{"compound": "gas-phase reaction Zr(NEtMe)4 → Zr(NHMe)(NEtMe)3 + C2H4", "method": "ωB97M-V//PBE0-D3(BJ)", "remark": "not checked against measurements", "enthalpy of activation, ΔH‡, at T = 298 K for one step [kJ/mol]": 265.1, "ΔG‡ (298 K, 1 bar), one step [kJ/mol]": 267, "ΔG‡ (500 K, 1 bar), one step [kJ/mol]": 267, "ΔG‡ (700 K, 1 bar), one step [kJ/mol]": 268}
{"compound": "substitutional bismuth on an tungsten site in a-W2N", "system": "unweighted average over sites", "method": "PBEsol on r2SCAN geometries", "remark": "not checked against measurements; a learned potential made the glass; sites were chosen for an easy hop of the host's atom", "binding energy to a neighboring W vacancy (positive = attractive) [eV]": 1.01}
{"compound": "a-InGaZnO (In:Ga:Zn = 1:3:2)", "system": "In atom (neighbours O at 2.05, 2.09, 2.10 and 2.16 Å; nearest metal Ga at 3.17 Å; 2.1 Å from the defect) at an O vacancy (charge +2; the missing O was bonded to 2 In, 1 Ga and 1 Zn; nearest metals In at 2.1 Å, Ga at 2.2 Å, Zn at 2.5 Å, Zn at 3.6 Å and In at 3.6 Å)", "method": "DFT (r2SCAN)", "remark": "such values missed their lab check, which had only other elements; a learned potential made the glass", "¹¹⁵In NQCC (C_Q) [MHz]": -173, "electric-field-gradient (EFG) asymmetry η": 0.66}
{"compound": "bare Mo(110) surface", "system": "reaction BuCCH → C6H9* + H* (by C-H scission; BuCCH = 1-hexyne), 1.12 nm² surface unit cell", "method": "optB88-vdW//r2SCAN+rVV10", "remark": "not checked against measurements", "reaction energy before product desorption, relative to the separated reactants [eV]": -4.14}
{"compound": "a-SiBCN containing 8 at.% H (Si28B24N54C8H10 cell)", "system": "reaction B-N + H2 → B-H + H-N of one molecule with one B-N bond, one site selected for a low TS, d(B–N) = 1.46 Å, neighbors: 1 N + 2 C (attacked B), 1 B + 2 Si (leaving N), angles to the bond at N = 98°, 130°", "method": "r2SCAN+rVV10", "remark": "not checked against measurements; the glass is a bond-switching model; this glass's gap and easiest reactions may be those of defects", "reactant complex energy with respect to the isolated molecule and the empty glass [eV]": -0.16}
{"compound": "otherwise clean Si(001)-2×1, with one Ga atom as the first atom's partner in its dimer", "system": "reaction H* + H* → H2(g) (recombinative desorption) at neighbouring atoms of two dimers in one row (Si-H and Si-H), 2.36 nm² cell", "method": "RPBE//r2SCAN+rVV10", "remark": "not checked against measurements; a bare dimer is flat rather than buckled in some state", "reaction energy with products at infinite separation [eV]": 1.68, "ΔE_rxn (adsorbed products, before desorption) [eV]": 1.93}
{"compound": "amorphous InGaZnO4 cooled from the melt at 3 K/ps", "system": "O atom (neighbours Ga at 1.88 Å (which has 4 O), Zn at 2.00 Å (3 O), Zn at 2.10 Å (4 O), In at 2.18 Å (5 O); 2.97 Å from the defect) at an O vacancy (charge +2; the missing O was bonded to 1 In, 1 Ga and 2 Zn; nearest metals Zn at 2.2 Å, In at 2.5 Å, Ga at 2.7 Å, Zn at 3.0 Å and In at 3.5 Å), broadening of 1 eV, energy axis shifted so the ZnO peak matches experiment", "method": "r2SCAN with half a core hole", "remark": "not checked against measurements; a learned potential made the glass; includes a lasting rearrangement of the glass", "X-ray absorption cross-section σ at O K-edge peak 1 of 2 [Mb]": 1.09, "cross section at the 2nd of 2 maxima in the O K-edge NEXAFS [Mb]": 1.33}
{"compound": "clean Si(100)-p(2×2) with buckled dimers", "system": "Hf atom (in Cl2Hf; bonded to 2 Cl, and to 3 Si of the surface) of reacted HfCl4 (split into Cl2Hf (on Si) and 2 × Cl (on Si)), θ = 0.85 nm⁻²", "method": "PBEsol ΔSCF on r2SCAN+rVV10 geometries", "remark": "its lab check passed, but had no case like this; its calibration, in a metal, may not carry over; other products may be lower; less sure, as electrons probably drifted into a level that the hole pulls down; less sure for a transition metal in a compound", "Hf 4f7/2 core ionization energy (relative to the vacuum level of the surface with no adsorbate, calibrated using one experimental peak) [eV]": 20.71}
{"compound": "adsorbed SiF4 on the NH-terminated TiN(111) surface, with NH groups occupying all of the next N positions", "system": "associative (non-dissociative) adsorption at 1.08 nm⁻²", "method": "rev-vdW-DF2", "remark": "not checked against measurements; an idealized termination", "adsorbate binding energy E_b (more negative = stronger binding) [eV]": -0.19}
{"compound": "alpha-cristobalite SiO2 (101) surface, single silanol coverage 4.9 /nm²", "system": "reaction O-GaEt2* + NH3 → O-GaEt(NH2)* + C2H6 (co-reactant's ligand exchange; following O-H* + GaEt3 → O-GaEt2* + C2H6; the grafted Ga is bonded to one O and one OH of the surface), surface cell area 1.63 nm²", "method": "r2SCAN+rVV10", "transition-state interatomic distance of the Ga–N bond made in the reaction [Å]": 1.99, "transition-state interatomic distance of the H–O bond made in the reaction [Å]": 1.69, "transition-state interatomic distance of the H–C bond made in the reaction [Å]": 1.32, "R(N-H) in the transition-state geometry, bond broken [Å]": 1.05, "R(O-H) in the transition-state geometry, bond broken [Å]": 1.35, "R(Ga-C) in the transition-state geometry, bond broken [Å]": 2.19}
{"compound": "tetragonal HfO2 (P42/nmc) with Zr on 25% of cation sites in a layer-by-layer filling of adjacent cation planes normal to the polar phase's b axis", "system": "Hf24Zr8O64 cell at its equilibrium lattice parameters", "method": "HSE06 on r2SCAN+rVV10 geometries", "remark": "the same calculation in r2SCAN+rVV10 missed its lab check", "energy referenced to the polar Pca21 structure [meV per formula unit]": 65.9}
{"compound": "reaction CoCl* → Co* + Cl* on Si-terminated CoSi2(111) precovered with 2.7 Co per nm²", "system": "1.12 nm² surface supercell", "method": "RPBE//rev-vdW-DF2", "remark": "the program warned about an electronic state", "activation barrier relative to the adsorbed reactant [eV]": 0.03, "reverse barrier height, E_b,rev, from products at infinite separation on the surface [eV]": 0.01, "difference in gas-referenced transition-state energy between the covered and clean surfaces (covered − clean) [eV]": -0.27}
{"compound": "hydroxylated hexagonal La2O3(0001), with 10.0 OH per nm²", "system": "reaction O-H* + ZrCp(NMe2)3 → O-Zr(C5H5)(NMe2)2* + HNMe2 (first ligand exchange), 1.20 nm² cell", "method": "ωB97M-V//r2SCAN+rVV10", "remark": "r2SCAN+rVV10 missed its lab check on barriers", "activation energy with respect to the adsorbed reactant [eV]": 0.31, "apparent barrier referenced to separated reactants [eV]": -1.12, "E_b,rev referenced to the adsorbed products [eV]": 0.84, "overall activation energy, largest rise from any state to a later one, with desorption included [eV]": 0.56}
{"compound": "transition state of the gas-phase silylation Cu(P(CH3)3)Cp + SiH4 → Cu(P(CH3)3)(SiH3) + CpH", "system": "on the singlet potential energy surface", "method": "ωB97X-D3(BJ)", "unsigned imaginary frequency ν_i [cm-1]": 1244, "additional inter-reactant Cu–H bond distance [Å]": 1.71, "Mayer bond order for the additional inter-reactant Cu-H bond": 0.26, "Σq_Hirshfeld (atoms of reactant 1) [e]": 0.26}
{"compound": "reaction RhCl(PF3)2* + Si* → Rh(PF3)2* + SiCl* on the Rh(211) surface", "method": "rev-vdW-DF2", "remark": "this method puts whole depositions too far uphill; a bond is so stretched that an adsorbate may be little more than its pieces", "surface reaction energy ΔE, each adsorbate in its own cell [eV]": -0.18}
{"compound": "vapor-phase conversion of MoO2Br2 and BCl3 into MoO2BrCl and BBrCl2 by exchange of ligands", "method": "PW6B95-D3(BJ)//ωB97X-D3(BJ)", "remark": "not checked against measurements", "TS enthalpy at 298 K relative to separated reactants (singlet pathway, step 1 of 2) [kJ/mol]": 38.1}
{"compound": "reaction CH2CH* + O* → C2H2* + OH* on the Cu(111) surface", "method": "RPBE//rev-vdW-DF2", "remark": "not checked against measurements", "surface reaction energy ΔE, each adsorbate in its own cell [eV]": -0.43}
{"compound": "loss of Cl⁻ from HfCl2(NH3) on gas-phase electron attachment to leave neutral HfCl(NH3)", "method": "CCSD(T)//ωB97X-D3(BJ)", "remark": "not checked against measurements", "E_th (thermochemical, 0 K) [eV]": 1.35}
{"compound": "reaction Ru(cymene)(chd)(g) + CH3OH(g) + 33/2 O2(g) → Ru(s) + 17 CO2(g) + 13 H2(g)", "system": "chd: 1,3-cyclohexadiene, cymene: p-cymene", "method": "ωB97M(2) with measured sublimation enthalpies", "remark": "the same calculation in ωB97M-V missed its lab check", "Δ_rH(298 K) [eV]": -66.79}
{"compound": "the aqueous equilibrium [TiOCl2(OH)2]²⁻ + Cl⁻ + H⁺ ⇌ [TiOCl3(OH)]²⁻ + H2O", "method": "r2SCAN-D4/SMD//B3LYP-D4 with no outer waters and a literature proton hydration energy", "remark": "not checked against measurements, and ωB97M-V/SMD's mean absolute error on binding constants is 8.1 log units", "common logarithm of the reaction equilibrium constant at 25 °C": 10.6}
{"compound": "amorphous In-Ga-Zn oxide (In:Ga:Zn = 2:1:2)", "system": "O atom (bonded to 2 In and 1 Ga; to 2 In, 1 Ga and 1 Zn without the defect; 2.97 Å from the defect) at interstitial H (charge -1; as H on metal; nearest metals Ga at 1.7 Å, In at 1.9 Å, In at 3.0 Å, Ga at 3.0 Å and In at 3.2 Å)", "method": "HSE06 on r2SCAN geometries", "remark": "such values missed their lab check; a learned potential made the glass; usually not the lowest form at this charge", "C_Q (e²qQ/h) of ¹⁷O [MHz]": 2.58}
{"compound": "SiC (carborundum)", "space_group": "F-43m, #216", "system": "30-degree Shockley partial, Burgers vector 1/6⟨112⟩, line along ⟨110⟩, glide plane (111), core structure: shuffle set, without the glide set's core column, dipole array with cores 14 Å apart", "method": "DFT (r2SCAN)", "remark": "not checked against measurements", "prelogarithmic factor Kb²/4π [eV/Å]": 0.319, "dislocation excess volume per unit length (average of C and Si cores) [Å³/Å]": 3.1}
{"compound": "HCl adsorbed on bare InP(110)", "system": "coverage 0.68 per nm², reacted: split into Cl (on In) and H (on P), 1 Cl-H bond opened", "method": "rev-vdW-DF2//r2SCAN+rVV10", "remark": "the same calculation in r2SCAN+rVV10 missed its lab check; other products may be lower", "reactive adsorption energy from the gas (negative if exothermic) [eV]": -1.24}
{"compound": "amorphous Al2O3 with 7.2 OH per nm²", "system": "reaction OH* + pyrrole → NC4H4* + H2O, 1.11 nm² cell, gas at 10 Pa", "method": "transition-state theory on optB88-vdW//r2SCAN+rVV10", "remark": "r2SCAN+rVV10 missed its lab check on sticking probabilities; includes a surface proton's move; one patch of a glass that a learned potential made; other bonds change too; the slab has a lower form", "log10 of the net rate per site in s⁻¹ at 150 °C, ignoring competing reactions": -8.1, "log10 of the net rate per site in s⁻¹ at 250 °C, ignoring competing reactions": -5.9, "log10 of the net rate per site in s⁻¹ at 350 °C, ignoring competing reactions": -4.4, "log10 of the net rate per site in s⁻¹ at 450 °C, ignoring competing reactions": -3.4}
{"compound": "an isolated pair of neutral Mn and Br atoms", "system": "lowest electronic state found, relative to the separate atoms", "method": "scalar-relativistic LDA", "remark": "not checked against measurements", "interaction energy ΔE_int at 2 Å [eV]": -3.210}
{"compound": "Al1 N2 Ti1", "space_group": "I41/amd, #141", "system": "one O atom captured by the Ti monovacancy, O next to 1 N and 1 Al, one Al atom moved from its own site to a site of Ti, host N displaced off the lattice sites", "method": "PBEsol on rescaled r2SCAN geometries", "remark": "not checked against measurements; a site further from the vacancy may bind it more; the lone vacancy reconstructs, with one Al atom moved from its own site to a site of Ti", "interstitial O–vacancy binding energy without zero-point correction (positive = attractive) [eV]": 0.04, "O–vacancy binding energy (relative to interstitial O, positive for attraction, with r2SCAN ZPE correction) [eV]": 0.02}
{"compound": "layered Ruddlesden-Popper perovskite Sr5Ti4O13", "system": "(001) film at -0.5% biaxial strain, space group Ccce, the ideal Ruddlesden-Popper cell's axes a ≤ b, single domain at 0 K and fixed strain", "method": "DFT (PBEsol)", "remark": "the same calculation in r2SCAN+rVV10 missed its lab check", "isotropic average of the static dielectric tensor": 313, "out-of-plane ε(0)": 55.8, "static dielectric constant ε_0 in the a direction": 441, "static dielectric tensor component ε_bb": 441, "static ε_r along c": 55.8}
{"compound": "amorphous TiO2 with 4.1 OH per nm²", "system": "reaction Hf(OiPr)4 → Hf(OiPr)3* + OiPr* (Hf(OiPr)4 = tetraisopropoxohafnium), 1.46 nm² cell, gas at 10 Pa", "method": "transition-state theory on ωB97M-V//r2SCAN+rVV10", "remark": "r2SCAN+rVV10 missed its lab check on sticking probabilities; a lower path may exist; one patch of a glass that a learned potential made; the product can fall back, so it assumes a further step that takes 1 s", "log10 of the net rate per site in s⁻¹ at 150 °C, ignoring competing reactions": -6.2, "log10 of the net rate per site in s⁻¹ at 250 °C, ignoring competing reactions": -4.7, "log10 of the net rate per site in s⁻¹ at 350 °C, ignoring competing reactions": -3.7, "log10 of the net rate per site in s⁻¹ at 450 °C, ignoring competing reactions": -3.0}
{"compound": "the gas-phase dissociative electron attachment e⁻ + GaCl2(NH3) → GaCl2⁻ + NH3", "method": "B2GP-PLYP-D3(BJ)//ωB97X-D3(BJ)", "remark": "not checked against measurements", "E_th (thermochemical, 0 K) [eV]": -2.10}
{"compound": "one added water molecule (whole or as two hydroxyls) in amorphous In-Ga oxide (In:Ga = 1:1)", "system": "at a site beside a void where it rests at charge 0 as two hydroxyls, with O bonded to Ga at 1.87 Å, In at 2.08 Å, and O bonded to Ga at 2.03 Å, In at 2.17 Å, Fermi level at the conduction band minimum, against water vapour", "method": "DD-PBE0", "remark": "a learned potential made the glass; not checked against measurements, and a related check on crystals missed; without dispersion; one site in one model", "formation energy at charge 0 [eV]": -0.61}
{"compound": "polar o-ZrO2 with 6.25% of the cations replaced by Te", "system": "σ = 0, one Zr30Te2O64 SQS supercell, coherent polarization reversal with polar/spacer layer exchange", "method": "HSE06 on r2SCAN+rVV10 geometries", "remark": "the band's highest image may be no saddle; another path to the same state is lower", "theoretical band gap E_g (at the transition state) [eV]": 4.26}
{"compound": "AlN (aluminium nitride)", "system": "tin incorporated on the aluminum sublattice (SnAl), total spin moment of 0 μB in the +1 charge state and 1 μB in the 0 charge state", "method": "hybrid DFT (HSE06)", "remark": "one charge is never the lowest (negative U)", "trap level E_t − E_v (+/0) [eV]": 4.70, "trap depth E_c − E_t (+/0) [eV]": 0.90}